Simulation summary

formula & symmetry & system & method & result \\
\hline
Cu2MgO3 & Pmmn & (100)-oriented surface, 4.1 Å thick film & PBE & mean NN distance 1.882 Å; height difference between the highest and lowest nuclei in the film 2.309 Å; smallest interatomic separation 1.831 Å \\
chromium tantalate & Pmn21 & (100)-oriented surface, 4.5 Å thick film & PBEsol & mean NN distance 1.822 Å; height difference between the highest and lowest nuclei in the film 5.894 Å; smallest interatomic separation 1.734 Å \\
cubic scandium mononitride & - & (110)-oriented surface, 11.2 Å thick film & PBE & mean NN distance 2.170 Å; height difference between the highest and lowest nuclei in the film 9.372 Å; smallest interatomic separation 2.114 Å \\
scandium tantalate & Cmmm & (100)-oriented surface, 13.4 Å thick film & PBE & mean NN distance 1.933 Å; height difference between the highest and lowest nuclei in the film 13.21 Å; smallest interatomic separation 1.815 Å \\
IrNa4O4 & I4/m & (001)-oriented surface, 4.7 Å thick film & PBEsol & mean NN distance 2.072 Å; height difference between the highest and lowest nuclei in the film 2.305 Å; smallest interatomic separation 1.920 Å \\
4H-SnS2 & P63mc & sheet, 1 layer & PBE+D3(BJ) & mean NN distance 2.581 Å; distance between the outermost atomic planes 2.967 Å; cell parameter a 3.658 Å \\
Si6Ta2V & C222 & (001)-oriented surface, 19.4 Å thick film & PBEsol & mean NN distance 2.520 Å; height difference between the highest and lowest nuclei in the film 17.32 Å; smallest interatomic separation 2.484 Å \\
Ag2GeS3 & Cmc21 & (010)-oriented surface, 10.4 Å thick film & PBEsol & mean NN distance 2.285 Å; height difference between the highest and lowest nuclei in the film 8.474 Å; smallest interatomic separation 2.134 Å \\